DFT results

Calculations on monoclinic NpMgRb2S4 (space group P2/m) with r2SCAN+rVV10 yield a Rb 4p PDOS per atom integrated over occupied states of 6.0, a Rb 4p-band center vs. VBM (occupied states) of -10.74 eV, a Np 6d PDOS per atom integrated over occupied states of 2.3, a Np 5f PDOS per atom integrated over occupied states of 3.9, a Np 5f-band center vs. VBM (occupied states) of -0.66 eV and a S 3p PDOS per atom integrated over occupied states of 4.9.
With DFT (r2SCAN), we obtain for ScTi4N5 (space group Immm) an elastic shear modulus of 194 GPa, a modulus of elasticity in tension of 472 GPa, a Poisson's ratio σ of 0.22, a mass density of 5.19 g/cm^3, an incompressibility K of 277 GPa and an elastic anisotropy (universal index) of 0.05.
Calculations on cubic PtPdMg2 (space group Fm-3m) with DFT (r2SCAN) yield an intraband plasma frequency of 7.05 eV, a Fermi-surface rms average of v_F of 9.48 ×10⁵ m/s and an electrical resistivity times electron MFP of 9.81 ×10⁻¹⁶ Ω m².
Calculations on monoclinic W2BiTlO8 (space group C2/c) with r2SCAN shifted to the HSE06 gap yield a direct absorption onset at α = 1 μm⁻¹ of 3.87 eV, a calculated E_onset − E_g of 0.08 eV, a direct absorption onset at α = 10 μm⁻¹ of 4.50 eV, an α_dir(589 nm) of 0.00 per μm and an ideal solar cell efficiency η (thickness L = 0.5 μm, direct absorption) of 0.1 %.
With DFT (r2SCAN), we obtain for orthorhombic Ca3Ge5 (space group Cmcm) an intraband plasma frequency of 3.15 eV, a Fermi-surface rms average of v_F of 4.96 ×10⁵ m/s, an electrical resistivity times electron MFP of 26.1 ×10⁻¹⁶ Ω m², a lowest plasma frequency ω_p of 2.69 eV, a largest principal value of ω_p of 3.45 eV and a resistivity–mean free path product along the best axis of 22.6 ×10⁻¹⁶ Ω m².
Calculations on orthorhombic lithium vanadyl phosphate with r2SCAN+U yield a B/G of 1.73, a speed of longitudinal sound waves of 7.62 km/s, a transverse sound velocity of 4.36 km/s, an average sound speed v_avg of 4.84 km/s, a Θ_D of 659 K and a κ_min of 1.9 W m-1 K-1.
With r2SCAN+U, we obtain for monoclinic UCeBr2Cl4 (space group Pm) an energy above the convex hull of 0.0 meV/atom and a mass density of 5.06 g/cm^3.
Calculations on C12H30IKN6O6 (space group R-3) with r2SCAN+rVV10 yield a N 2p PDOS per atom integrated over occupied states of 4.0, a N 2p-band center vs. VBM (occupied states) of -4.67 eV, a H 1s PDOS per atom integrated over occupied states of 0.6, a H 1s-band center vs. VBM (occupied states) of -5.68 eV, an I 5p PDOS per atom integrated over occupied states of 5.7 and an I 5p-band center vs. VBM (occupied states) of -0.11 eV.
Calculations on LaAu2AlSn (space group P4/nmm) with DFT (r2SCAN) yield a reflectance at 450 nm of 49 %, a reflectance at 550 nm of 51 %, a reflectance at 633 nm of 48 % and a reflectance at 650 nm of 48 %.
Calculations on triclinic Bi2In8Ir (space group P-1) with DFT (r2SCAN) yield a main component V_zz of the EFG tensor at Bi of 15.3 ×10²¹ V/m², an EFG asymmetry (Bi) of 0.32, a Bi quadrupolar coupling magnitude of 156 MHz and a maximum bismuth nuclear quadrupole resonance (NQR) frequency of 25.8 MHz.
Calculations on Ag2MnGeS4 (space group I-42m) with DFT (r2SCAN) yield a S quadrupolar coupling magnitude of 23.0 MHz and a maximum sulfur nuclear quadrupole resonance (NQR) frequency of 11.6 MHz.
With DFT (r2SCAN), we obtain for hexagonal RhTi6As2 (space group P-62m) an imaginary part of the interband dielectric function at 3 eV of 17 and an imaginary part of the interband dielectric function at 5 eV of 8.8.
With r2SCAN+rVV10 shifted to the HSE06 gap, we obtain for rhombohedral Ca7SBr12 (space group R-3) a long-wavelength refractive index of 1.78, a high-frequency relative permittivity of 3.16, a real refractive index (589 nm) of 1.81, a long-wavelength Δn of 0.006, an optical anisotropy Δn (589 nm) of 0.006 and an Abbe number of 34.
With DFT (r2SCAN), we obtain for Ni5P4 (space group P63mc) a Bader partial charge averaged over Ni sites of 0.18 e and a Bader partial charge averaged over P sites of -0.23 e.
With r2SCAN+U, we obtain for Tutton salt Rb2Co(SeO4)2·6H2O a Se 4p PDOS per atom integrated over occupied states of 1.4, a Se 4p-band center vs. VBM (occupied states) of -5.77 eV, an O 2p PDOS per atom integrated over occupied states of 5.0 and an O 2p-band center vs. VBM (occupied states) of -3.49 eV.
With DFT (r2SCAN), we obtain for hexagonal NiLa6Ge2 (space group P-62m) a Ge 4s PDOS per atom integrated over occupied states of 1.4, a barycentre of the filled part of the Ge 4s band referenced to the Fermi energy of -7.96 eV, a Ge 4p PDOS per atom integrated over occupied states of 2.9 and a barycentre of the filled part of the Ge 4p band referenced to the Fermi energy of -1.83 eV.
With r2SCAN+rVV10, we obtain for FeOTe (space group Pmma) a Te 5p PDOS per atom integrated over occupied states of 4.0 and a barycentre of the filled part of the Te 5p band referenced to the Fermi energy of -3.54 eV.
Calculations on monoclinic LiCmO2 (space group P2_1/c) with r2SCAN shifted to the HSE06 gap yield a n (λ = 589 nm, E at 23° to c) of 2.09, a principal refractive index at 589 nm (11° from a) of 2.10 and a refractive index along the b axis at 589 nm of 2.11.
Calculations on trigonal OsCuCsBr6 (space group P312) with hybrid DFT (HSE06) yield a calculated E_g^dir of 0.74 eV.
With DFT (r2SCAN), we obtain for orthorhombic Zn9Pd2La3 (space group Immm) a Bader partial charge averaged over La sites of 1.40 e, a Bader partial charge averaged over Pd sites of -0.83 e and a Bader partial charge averaged over Zn sites of -0.28 e.
Calculations on orthorhombic ZnPtY (space group Cmcm) with DFT (r2SCAN) yield a main component V_zz of the EFG tensor at Y of 3.96 ×10²¹ V/m², an EFG asymmetry (Y) of 0.40, a main component V_zz of the EFG tensor at Zn of 7.27 ×10²¹ V/m², an EFG asymmetry (Zn) of 0.47, a Zn quadrupolar coupling magnitude of 21.5 MHz and a maximum zinc nuclear quadrupole resonance (NQR) frequency of 6.19 MHz.
With DFT (r2SCAN), we obtain for tetragonal InCu2BaS4 (space group I-42m) a Ba 5p PDOS per atom integrated over occupied states of 6.0, a barycentre of the filled part of the Ba 5p band referenced to the Fermi energy of -12.24 eV, a Cu 3d PDOS per atom integrated over occupied states of 9.7, a barycentre of the filled part of the Cu 3d band referenced to the Fermi energy of -2.20 eV, an In 5s PDOS per atom integrated over occupied states of 1.0 and a barycentre of the filled part of the In 5s band referenced to the Fermi energy of -6.89 eV.
Calculations on monoclinic VKOF4 (space group P2_1/c) with DFT (r2SCAN) yield a V quadrupolar coupling magnitude of 2.17 MHz, a maximum vanadium nuclear quadrupole resonance (NQR) frequency of 0.448 MHz, a main component V_zz of the EFG tensor at O of 1.18 ×10²¹ V/m², an EFG asymmetry (O) of 0.83, an O quadrupolar coupling magnitude of 0.732 MHz and a maximum oxygen nuclear quadrupole resonance (NQR) frequency of 0.199 MHz.
With r2SCAN+rVV10, we obtain for C14H6CrO6S (space group P-1) an average volume of chromium atoms by Bader partitioning of 8.2 Å^3, an average volume of hydrogen atoms by Bader partitioning of 6.5 Å^3, an average volume of carbon atoms by Bader partitioning of 10.3 Å^3, an average volume of oxygen atoms by Bader partitioning of 18.4 Å^3 and an average volume of sulfur atoms by Bader partitioning of 27.3 Å^3.
Calculations on rhombohedral NbBS (space group R-3m) with r2SCAN+rVV10 yield a reflectance at 450 nm of 41 %, a reflectance at 550 nm of 42 %, a reflectance at 633 nm of 40 % and a reflectance at 650 nm of 38 %.
With DFT (r2SCAN), we obtain for Sc5ZnGa4 (space group P4/mmm) a Fermi-level density of states of 0.47 per eV per atom.
With r2SCAN+rVV10, we obtain for orthorhombic TlHg2Br (space group Cmcm) a Hg 5d partial density of states at the Fermi level per eV per Hg atom of 0.002, a Tl 6s partial density of states at the Fermi level per eV per Tl atom of 0.005, a Tl 6p partial density of states at the Fermi level per eV per Tl atom of 0.089 and a Br 4p partial density of states at the Fermi level per eV per Br atom of 0.014.
Calculations on monoclinic MnNiCuTe3 (space group P2_1/m) with r2SCAN+rVV10 yield a main component V_zz of the EFG tensor at Cu of -1.29 ×10²¹ V/m², an EFG asymmetry (Cu) of 0.90, a Cu quadrupolar coupling magnitude of 6.86 MHz, a maximum copper nuclear quadrupole resonance (NQR) frequency of 3.86 MHz, a main component V_zz of the EFG tensor at Ni of -1.19 ×10²¹ V/m² and an EFG asymmetry (Ni) of 0.67.
Calculations on orthorhombic In3Ni2Mg8 (space group Cmmm) with DFT (r2SCAN) yield a Bader partial charge averaged over Mg sites of 1.41 e, a Bader partial charge averaged over Ni sites of -3.24 e and a Bader partial charge averaged over In sites of -1.59 e.
Calculations on monoclinic CrRaF6 (space group C2/m) with r2SCAN+U yield a shortest Cr–F distance of 1.81 angstrom and a shortest Ra–F distance of 2.82 angstrom.
Calculations on cubic Sc2Ni2O7 (space group Fd-3m) with r2SCAN+U yield a Ni 3d PDOS per atom integrated over occupied states of 7.9, a Ni 3d-band center vs. VBM (occupied states) of -3.61 eV, a Sc 3d PDOS per atom integrated over occupied states of 1.1, a Sc 3d-band center vs. VBM (occupied states) of -2.97 eV, an O 2p PDOS per atom integrated over occupied states of 4.9 and an O 2p-band center vs. VBM (occupied states) of -2.79 eV.
Calculations on tetragonal Pa2KCs2O7 (space group I4/mmm) with DFT (r2SCAN) yield a reflectance at 450 nm of 8 %, a reflectance at 550 nm of 8 %, a reflectance at 633 nm of 8 % and a reflectance at 650 nm of 8 %.